Calculated properties

| formula | space group | system | method | cleaving energy [J/m2] |
|---|---|---|---|---|
| ordered MoS$_{0.5}$Se$_{1.5}$ | Pmn2$_1$ | ultrathin sheet, 1 layer | PET-MAD-S 1.6+D3(BJ) (machine-learned potential) | 0.43 |